Computed values

crystal; space group; system; functional; surface energy per unit area [J/m²]
hexagonal MnRhP; P-62m; (0001)-oriented surface; r2SCAN; 1.70
tetragonal MgPdTeO6; P42nm; (110)-oriented surface; r2SCAN; 1.28